Calculated properties

r²SCAN+rVV10 gives the 180° wall between polar domains on the (10-10) plane of wurtzite Al0.667Zn0.167Hf0.167N (inversion domain boundary of zigzag IDB* type, one randomly generated alloy arrangement with 216 sites) an average bond length of Al in the domain interior of 1.903 Å, an average bond length of Zn in the domain interior of 2.044 Å, an average bond length of Hf in the domain interior of 2.058 Å, an average bond length of Al at the domain wall of 1.900 Å, an average bond length of Zn at the domain wall of 2.031 Å and an average bond length of Hf at the domain wall of 2.055 Å.
r²SCAN+rVV10 gives the 180° wall between polar domains on the (11-20) plane of wurtzite AlN ((11-20) armchair IDB, εxx = εyy = +4% with z ∥ c) an average bond length of Al in the domain interior of 1.927 Å, an average bond length of Al at the domain wall of 1.924 Å and an avg. Al bond length, DW migration TS of 1.937 Å.
r²SCAN+rVV10 gives the 180° wall between polar domains on the (11-20) plane of wurtzite Al0.917La0.083N ({11-20} inversion domain boundary, 240 sites, one random draw of the alloy disorder) an average bond length of Al in the domain interior of 1.907 Å, an average bond length of La in the domain interior of 2.326 Å, an average bond length of Al at the domain wall of 1.899 Å and an average bond length of La at the domain wall of 2.336 Å.
r²SCAN+rVV10 predicts that oxygen-deficient Al-doped rutile TiO2 (2 Ti-site Al and 1 O vacancy in 16 f.u.) (most stable structure found, monoclinic Cm, (110) film epitaxially constrained to IrO2) (remark: not checked against measurements; the rutile cell can't hold a distortion that may lower it; for one orientation of the dopants) has a mean Al–X distance (X = bonded atom) of 1.923 Å, a shortest Al bond length of 1.869 Å, an ECoN(Al) of 5.9, a Δr_max(Al) from the ideal site of 0.08 Å, a mean Ti–X distance (X = bonded atom) of 1.930 Å and a shortest Ti bond length of 1.751 Å.
r²SCAN+rVV10 gives the 4-formula-unit SrTiO3 perovskite supercell with 1 La substituted for Sr and 1 Al for Ti (lowest-energy configuration found, (110) film coherently strained to SrRuO3, space group P1) (remark: not checked against measurements; for one orientation of the dopants; its symmetry isn't settled) a mean Al–X distance (X = bonded atom) of 1.927 Å, a shortest Al bond length of 1.914 Å, an ECoN(Al) of 6, a Δr_max(Al) from the ideal site of 0.00 Å and a Δr_max(O) from the ideal site of 0.31 Å.
r²SCAN+rVV10 predicts that the 180° domain wall on (21-30) in wurtzite Al0.250Ga0.750N (an IDB* with a kink every 2½ cells, whose step moves those kinks, one random arrangement of 216 sites) has an average bond length of Al in the domain interior of 1.892 Å, an average bond length of Ga in the domain interior of 1.943 Å, an average bond length of Al at the domain wall of 1.887 Å and an average bond length of Ga at the domain wall of 1.937 Å.
r²SCAN+rVV10 gives Ruddlesden-Popper Sr4Ti3O10 with 1 La for Sr and 1 Al for Ti in 2 formula units (lowest arrangement found, stress-free, space group C2) (remark: not checked against measurements) a mean Al–X distance (X = bonded atom) of 1.923 Å, a shortest Al bond length of 1.900 Å, an ECoN(Al) of 6, a Δr_max(Al) from the ideal site of 0.06 Å and a Δr_max(O) from the ideal site of 0.31 Å.
r²SCAN+rVV10 predicts that oxygen-deficient Al-doped rutile TiO2 (2 Ti-site Al and 1 O vacancy in 8 f.u.) (lowest arrangement found, (101) film strained 50% of the way to the lattice of IrO2, space group P1) (remark: not checked against measurements) has a mean Al–X distance (X = bonded atom) of 1.874 Å, a shortest Al bond length of 1.781 Å, an ECoN(Al) of 5.4, a Δr_max(Al) from the ideal site of 0.28 Å, a mean Ti–X distance (X = bonded atom) of 1.927 Å and a shortest Ti bond length of 1.751 Å.
r²SCAN+rVV10 predicts that rutile TiO2 with 1 Ti replaced by Al and 1 O by F in a supercell of 8 formula units (most stable structure found, monoclinic Cm, (110) film epitaxially constrained to RuO2) (remark: not checked against measurements) has a mean Al–X distance (X = bonded atom) of 1.916 Å, a shortest Al bond length of 1.880 Å, an ECoN(Al) of 5.9, a Δr_max(Al) from the ideal site of 0.02 Å, a mean Ti–X distance (X = bonded atom) of 1.942 Å and a shortest Ti bond length of 1.799 Å.
r²SCAN+rVV10 predicts that (Al, Sb) co-doped anatase TiO2 (4 Al_Ti + 4 Sb_Ti in 8 f.u.) (most stable ordering identified (P2/c), optimized at zero stress) (remark: not checked against measurements) has a mean Al–X distance (X = bonded atom) of 1.906 Å, an ECoN(Al) of 5.9, a mean Sb–X distance (X = bonded atom) of 1.975 Å and an ECoN(Sb) of 5.9.
r²SCAN+rVV10 predicts that the 180° wall between polar domains on the (11-20) plane of wurtzite Al0.750Y0.250N ({11-20} inversion domain boundary, 240 sites, one random draw of the alloy disorder) has an average bond length of Al in the domain interior of 1.926 Å, an average bond length of Y in the domain interior of 2.230 Å, an average bond length of Al at the domain wall of 1.921 Å and an average bond length of Y at the domain wall of 2.248 Å.
r²SCAN+rVV10 gives the 180° wall between polar domains on the (10-10) plane of wurtzite Al0.796La0.204N (inversion domain boundary of zigzag IDB* type, one randomly generated alloy arrangement with 216 sites) an average bond length of Al in the domain interior of 1.932 Å, an average bond length of La in the domain interior of 2.404 Å, an average bond length of Al at the domain wall of 1.916 Å and an average bond length of La at the domain wall of 2.400 Å.